Calculated properties

r2SCAN predicts that interstitial H near the interface of Al2O3 on As-terminated In0.5Ga0.5As(001) (1.3 Å into the In0.5Ga0.5As from interface 2, the lower As-terminated (001) face of In0.5Ga0.5As against Al2O3, bonded to 1 As at charge +1, bonded to 1 As at charge -1) (remark: one site in one model; one charge is only metastable; not converged with the cell's size; a charge may be bound only by the small cell; the same calculation in HSE06 missed its lab check) has an Et − Ev (0/-1), In0.5Ga0.5As of 0.41 eV.